First-principles data

Compound & Space group & System & Functional & Remark & Result \\
\hline
intermetallic Ca4Zn3Cu3Al2 & Pm & - & OFR2 & - & density of states N(E) averaged over approximately EF ± 0.4 eV 0.457 states/eV per atom \\
CdAg2SiS3Se & Cm & - & HSE06 hybrid DFT & - & calculated Eg^dir 1.999 eV; hole effective mass (harmonic mean over directions) 0.847 mₑ \\
W2CrSe4Te2 & P3m1 & neutral Cr vacancy, 36-atom cell & mBEEF & doubtful: the moment doesn't fit the electron count, so bands are partly filled on this k-mesh & calculated HOMO-LUMO energy gap ΔEHL 0.000 eV \\
PbSn5Se6 (lead tin selenide) & C2/m & - & mBEEF & - & volume per atom 27.6 A^3/atom \\
VSn3Se8 (vanadium tin selenide) & P-3m1 & - & r2SCAN+D3(BJ) & doubtful: the cell and its end members may not have kept one structure & ΔE_mix vs. P-3m1 SnSe2 and P-3m1 VSe2 58.00 meV atom⁻¹ \\
hexagonal mercuric oxide & - & Se dopant on an O site, 1 in 12 & DFT-LDA & doubtful: it includes the strain energy of another functional's geometry & substitution energy E_sub 1.41 eV \\
VNb2TaO8 (vanadium niobium tantalum oxide) & Imm2 & (010) surface, 3.4 Å film & DFT (PBEsol) & not the ground state & density of states N(E) averaged over approximately EF ± 0.2 eV 0.384 states/eV per atom; spin polarization near EF 84.51 %; largest local magnetic moment (spin contribution) 1.880 Bohr magnetons \\
CuCeOS & P4/nmm & (100) surface, 3.8 Å film & DFT (PBEsol) & - & net magnetic moment μ 0.25 μ_B/atom \\